DFT results

- Zr6Al2InN3 (space group Cmcm): HSE (remark: doubtful: it includes the strain energy of another functional's geometry) energy of mixing from Zr2InN and Zr2AlN in the P63/mmc structure 6.465 meV/atom